| crystal | space group | case | method | theoretical energy band gap [eV] |
|---|---|---|---|---|
| tetragonal RuRh8 | I4/mmm | (100) surface, 8.0 Å thick film | PBEsol | 0.00 |